DFT results

HISS run on monoclinic hafnium oxide (space group P2₁/c, #14), tungsten replacing hafnium, net magnetization 0 μB (q = +2), 1 μB (q = +1) finished: mass-weighted displacement ΔQ between the charge states (+2/+1) = 1.59 amu^½ Å, largest displacement of an atom between the charge states (+2/+1) = 0.12 Å